Within G0W0@ωB97X-D3(BJ)//ωB97X-D3(BJ), gaseous TaO2F (name: fluorodioxotantalum) (remark: not checked against measurements) is found to have a binding energy of occupied level 1 (counted from the highest, with levels of like energy grouped) of 10.9 eV, a binding energy of occupied level 2 (counted from the highest, with levels of like energy grouped) of 11.9 eV, a binding energy of occupied level 3 (counted from the highest, with levels of like energy grouped) of 12.1 eV, a binding energy of occupied level 4 (counted from the highest, with levels of like energy grouped) of 12.5 eV, a binding energy of occupied level 5 (counted from the highest, with levels of like energy grouped) of 13.0 eV and a binding energy of occupied level 6 (counted from the highest, with levels of like energy grouped) of 13.5 eV.

N at a vacancy of Ru near Ru on Al's site in Ru2Al3 (I4/mmm) (replacing one 2a Al atom) was studied in PBEsol + defect scattering theory (remark: not checked against measurements), where its residual resistivity in the dilute limit (averaged over directions) equals 99.6 μΩ cm per at.%.

Ta on Zr's site next to interstitial O in monoclinic ZrO2 (P21/c) (charge 0, spin 1/2, about C1 symmetry, nucleus: Zr with 8 O at 2.08 to 2.36 Å, 2.11 Å from the atom with the most spin) was studied in r2SCAN on HSE06 geometries (remark: this charge is never the stable one; the isotropic part lacks core polarization; in a test radical the isotropic part was over 25% off the all-electron value), where its axial ⁹¹Zr hyperfine coupling b (A∥ = a + 2b) equals 0.37 MHz.

the transition state of the gas-phase insertion Si(CH3)3(N(CH3)2) + SiHCl → CH3N(CH3)Si(CH3)2SiHClCH3 (reaction path with 2S+1 = 1) was studied in ωB97X-D3(BJ), where its magnitude of the imaginary frequency equals 303 cm-1 and its total Hirshfeld charge on the first reactant's atoms equals 0.15 e.

Within rev-vdW-DF2//r2SCAN+rVV10, the reaction N-H* + Ti(OEt)4 → N-Ti(OEt)3* + EtOH (first ligand exchange) on β-Si3N4(0001) with 6.0 NH2 and 6.0 NH per nm² (1.50 nm² cell) (remark: r2SCAN+rVV10 missed its lab check on barriers) is found to have an activation barrier (from the adsorbed state) of 0.63 eV, a transition-state energy (relative to the separated reactants) of -0.26 eV, a reverse barrier (from the adsorbed products) of 0.15 eV and an overall barrier (largest rise from any state to a later one, desorption included) of 1.04 eV.

Within rev-vdW-DF2, SiH2I2 adsorbed on Si-terminated IrSi(011) (axes b < a < c) precovered with 5.1 F per nm² (1.57 nm² cell) (remark: it may split as it lands) is found to have a net Bader charge on the adsorbate of 0.48 e, a work function change on adsorption of -1.02 eV and a highest harmonic wavenumber of the adsorbate of 2240 cm-1.

the reaction Sc(MeCp)3* → Sc(cyclo[C(CH2)CHCHCHCH])(MeCp)2* + H* on Al/Sc-terminated Al3Sc(111) precovered with 6.9 CH3 per nm² (2.03 nm² cell) was studied in RPBE//rev-vdW-DF2 (remark: the surface itself rearranges; the layer rearranges into a higher form than its reference, and a lower one may exist), where its energy of the transition state relative to the gas-phase reactant equals 2.90 eV.

a single Mo adatom at a type-A step edge (square microfacet) of Al(111) was studied in transition-state theory on PBEsol with r2SCAN+rVV10's prefactor (remark: the same calculation in r2SCAN+rVV10 missed its lab check on barriers; a lower site may have been missed; the adatom is metastable, as it's lower once it enters or rearranges the surface), where its rate per path of hopping along the step's foot (25 °C) equals 1300 s⁻¹, its rate per path of hopping along the step's foot (100 °C) equals 110000 s⁻¹, its rate per path of hopping along the step's foot (250 °C) equals 1.7e+07 s⁻¹ and its rate per path of hopping along the step's foot (400 °C) equals 2.9e+08 s⁻¹.

An Au-for-Al substitution in monoclinic Al7BN8 (Cm) (ordered-alloy cell, site 4b, N coordination number 4, mean interatomic distance to these N atoms 1.90 Å) was studied in r2SCAN, where its distance from the Au atom to its nearest neighbour, N (charge +2) equals 2.09 Å, its displacement of the Au atom from the lattice site (charge +2) equals 0.48 Å, its distance from the Au atom to its nearest neighbour, N (charge +1) equals 2.08 Å, its displacement of the Au atom from the lattice site (charge +1) equals 0.51 Å, its distance from the Au atom to its nearest neighbour, N (charge 0) equals 2.08 Å and its displacement of the Au atom from the lattice site (charge 0) equals 0.57 Å.

Within r2SCAN, a Te–Te defect pair (Te_Si–Te_Si) in diamond cubic Si (Fd-3m) (ground-state configuration in each charge state) is found to have a transition level above valence band (+2/+1) of 0.47 eV, a pressure coefficient of the transition level's height above the valence band (+2/+1) of -11 meV/GPa and a pressure coefficient of the transition level's depth below the conduction band (+2/+1) of -7 meV/GPa.

gaseous TiCl3(OCH2CF3) (name: trichloro(2,2,2-trifluoroethoxo)titanium) was studied in binary-encounter-Bethe (BEB) theory on G0W0 levels//ωB97X-D3(BJ) (remark: not checked against measurements), where its total electron-impact ionization cross section at 100 eV equals 21.6 Å², its total electron-impact ionization cross section at 200 eV equals 18.0 Å², its total electron-impact ionization cross section at 500 eV equals 11.0 Å² and its total electron-impact ionization cross section at 1000 eV equals 6.79 Å².

Within r2SCAN+rVV10, a shorted capacitor of tetragonal (P4mm) KNbO3 (001) between Ir(001) electrodes (16 cation planes thick, ending in NbO2 below and KO above, fcc Ir strained to fit the film, abrupt single-domain model, polarized toward the top interface) (remark: not checked against measurements; sensitive to the k-mesh; a band edge is near the Fermi level in r2SCAN+rVV10, so carriers may spill into the film) is found to have an electric displacement field in the film's middle of 34.5 μC/cm².

A Bi-for-Si substitution in orthorhombic TiSi (Pnma) (chemical potentials bounded by the elemental phases or spontaneous vacancy formation, competing compounds not considered) was studied in optB86b-vdW on r2SCAN geometries (remark: not checked against measurements), where its solution energy (Ti-rich, Bi from bulk Bi) equals 1.70 eV and its solution energy (Si-rich, Bi from bulk Bi) equals 3.25 eV.

Within r2SCAN, interstitial Rh in 4H-SiC (P63mc) (4H polytype, charge -1, atom: Si with 4 C at 1.86 to 2.00 Å and 1 Rh at 2.29 Å, 2.3 Å from the defect) is found to have a Bader charge of Si (ground state) of 2.65 e and a change in the Bader charge of Si (from the perfect crystal) of -0.08 e.

Within HSE06 ΔSCF on r2SCAN+rVV10 geometries, an F atom (bonded to B) of intact adsorbed BF3 on fluorinated (001)-oriented m-HfO2 slab with 7.6 bridge-bonded F atoms per nm² (at a coverage of 0.95/nm²) (remark: its lab check passed, but had no case like this; one of several forms of this termination; the surface is metastable, as it has a lower form) is found to have a core-level F 1s binding energy (from the vacuum level of the adsorbate-free surface, calibrated to one measured line) of 691.98 eV.

Within r2SCAN, an O atom (bonded to 3 Ga; 2.86 Å from the defect) at interstitial H (charge -1; as a hydroxyl; nearest metals Ga at 2.4 Å, Ga at 2.6 Å, Ga at 3.0 Å, Ga at 3.4 Å and Ga at 3.4 Å) in am-Ga2O3 (remark: such values missed their lab check; a learned potential made the glass; metals trap two of the electrons; includes a lasting rearrangement of the glass) is found to have a quadrupole coupling C_Q of ¹⁷O of 6.35 MHz and a field-gradient asymmetry η of 0.32.